- electron-impact cracking of SiHCl2Br gas to SiHClBr⁺ + Cl + 2e⁻: ωB97M-V//ωB97X-D3(BJ) (remark: not checked against measurements) thermochemical reaction threshold ΔE(0 K) 12.34 eV
- non-polar orthorhombic (Pbcn) HfO2 with Sr on 3.12% of the cation sites and compensating vacancies on 1.56% of the O sites, clamped to the polar phase's (001) plane at -3% biaxial strain, in its own lowest orientation, one quasi-random Hf31SrO63 cell: HSE06 on r2SCAN+rVV10 geometries (remark: not checked against measurements) highest occupied electronic level measured from that of the polar Pca2_1 film, with energies lined up at the anions -0.25 eV, CBM relative to the polar Pca21 film's CBM, anion-aligned -0.41 eV
- the aqueous cleavage of the Ge-O bond of Ge(OH)3-OH by H3PO4, 3 further explicit waters, etchant at 1 mol/L, an alternative to the lowest path found, associative path: PBE0-D3(BJ)/SMD//B3LYP-D4 (remark: this method missed its lab check) activation free energy at 25 °C (largest rise from the reactants or any earlier minimum) 40.9 kJ mol⁻¹
- the gas-phase dissociation Nb(O)Me → NbO + CH3: ωB97M-V//ωB97X-D3(BJ) (remark: not checked against measurements) 0 K bond dissociation energy 2.62 eV
- a-SiO2 functionalized with OH at 4.1 groups/nm², C atom (in a molecule with no bond to the surface; bonded to 2 H and 2 C; one of 2 alike) of intact adsorbed BuOH, coverage 0.69 per nm²: r2SCAN ΔSCF on r2SCAN+rVV10 geometries (remark: its lab check passed, but had no case like this; one small patch, and a learned potential made the glass; the surface is metastable, as it has a lower form) carbon 1s ionisation energy referred to the adsorbate-free surface's vacuum level after calibration against a single measured line 289.70 eV
- gaseous [InH3]2, name: indium trihydride dimer: binary-encounter-Bethe (BEB) theory on Hartree-Fock orbitals with an ωB97M-V threshold (remark: not checked against measurements) total electron ionization cross section at 100 eV 9.81 Å², total electron ionization cross section at 200 eV 8.01 Å², total electron ionization cross section at 500 eV 4.96 Å², total electron ionization cross section at 1000 eV 3.10 Å²
- (001)-oriented ferroelectric PbTiO3 film (P4mm) sandwiched between short-circuited iridium-terminated IrAl(001) electrodes, 17 cation planes thick, ending in PbO, CsCl-type IrAl strained to fit the film, abrupt single-domain model: LDA on r2SCAN+rVV10 geometries (remark: the same calculation in HSE06 missed its lab check; the electrode is strained by up to 8.3%; sensitive to the k-mesh) conduction-band offset from the electrode Fermi level (P away from the interface) 0.64 eV, electron injection barrier at the electrode to which the polarization points 0.57 eV, hole Schottky barrier height with polarization pointing away from the interface 1.00 eV, EF − EV at the interface that the polarisation points towards 1.06 eV
- underdense amorphous InGaZnO4 of density 4.75 g/cm³, O atom (bonded to 2 In and 1 Ga; 3.32 Å from the defect) at an O vacancy (charge +2; the missing O was bonded to 1 In and 2 Ga; nearest metals Ga at 1.9 Å, Ga at 2.0 Å, In at 2.4 Å, Ga at 3.3 Å and Ga at 3.5 Å): HSE06 on r2SCAN geometries (remark: such values missed their lab check; a learned potential made the glass) nuclear quadrupole coupling constant C_Q of ¹⁷O 4.70 MHz
- the first transition state in the aqueous cleavage of the Sn-N bond of Sn(OH)3-NHSn(OH)3 (a cluster model of the oxidised surface of a nitride of Sn) by F⁻, 3 further explicit waters, etchant at 1 mol/L, a path on which the metal first binds the new group; at this point: Sn-F forms: ωB97M-V/SMD//B3LYP-D4 Wiberg bond index of the Sn–N bond to the leaving group 0.47, q_IAO(central Sn) 1.92 e, IAO atomic charge on the departing N atom -0.95 e, WBI(Sn–F, forming) 0.10
- intermediate 2 of the aqueous Si(NH2)F2-NH2 + HF2⁻ reaction (silicon nitride cluster model, Si–N cleavage), 3 further explicit waters, etchant at 1 mol/L, associative path; at this point: adduct: ωB97M-V/SMD//B3LYP-D4 Wiberg bond index of the Si–N bond to the leaving group 0.46, q_IAO(central Si) 1.96 e, IAO atomic charge on the departing N atom -0.79 e
- HfF4/a-Si3N4 (4.3 NH2 nm⁻², 4.3 NH nm⁻²), coverage 0.86 per nm², intact: rev-vdW-DF2//r2SCAN+rVV10 (remark: not checked against measurements; one small patch, and a learned potential made the glass; the surface is metastable, as it has a lower form) E_slab+ads − E_slab − E_ads,free -1.89 eV
- gas-phase dissociation Mo(PhEt)(CO)3⁺ → Mo(CO)3⁺ + PhEt, PhEt: ethylbenzene: ωB97M-V//ωB97X-D3(BJ) (remark: not checked against measurements) 0 K dissociation energy 3.68 eV
- Mo at the Σ3 (111)[1-10] symmetric tilt grain boundary (coherent twin) in fcc Cu, substituting for Cu, 6.02 solute atoms per nm²: r²SCAN (remark: the solute's site lies off the boundary plane) min. Mo-Cu interatomic distance, d_min 2.53 angstrom, Mo solute Bader net charge 0.56 e, solute-induced expansion normal to the boundary (relative to the clean boundary) 0.20 angstrom
- Ti single atom on a free-standing 1H-WSe2 monolayer with a single O-for-Se substitution in the top Se layer, where it lands from below: r2SCAN+rVV10 net Bader charge of Ti 0.87 e, Hirshfeld magnetic moment of Ti 2.53 Bohr magnetons, net magnetic moment (spin) 4 Bohr magnetons, shortest titanium–selenium distance 2.53 angstrom, shortest titanium–tungsten distance 3.26 angstrom
- pristine molybdenum (110) substrate, surface Mo atom (bonded to 10 Mo, and to 2 C and W of the adsorbate; level with the adsorbate-free surface's top heavy atom) beside the adsorbed product of the step W(CO)5* → W(CO)4* + CO* (earlier: W(CO)6 dissociates at its bond to CO), coverage 0.89 per nm²: r2SCAN on r2SCAN+rVV10 geometries (remark: the product may have lower forms) Bader charge on Mo in the ground state 0.38 e, Mo Bader charge (core-hole state, incl. hole charge) -0.11 e
- adsorbed CH2C(C)NCHC on Ni(111): rev-vdW-DF2 q_ads (Bader) -1.01 e, adsorption-induced work function change at a coverage of one adsorbate per 0.85 nm² -0.35 eV, top harmonic vibrational frequency of the adsorbed species 3004 cm^-1